Calculated properties

* V2Se3 in P-1, (010) surface plane, 13.2 Å thick: DFT-HSE06 (remark: not the ground state; doubtful: this k-mesh is coarse for a metal) CBM depth below vacuum 5.1 eV
* ZnHgBeTe3 in Imm2, (010) surface plane, 6.4 Å thick: DFT-HSE06 CBM depth below vacuum 3.6 eV
* SnCoF6 in R-3, (10-10) surface plane, 7.6 Å thick: DFT-HSE06 CBM depth below vacuum 5.9 eV
* CaSiN2 in I-42d, (110) surface plane, 7.4 Å thick: DFT-HSE06 CBM depth below vacuum 1.4 eV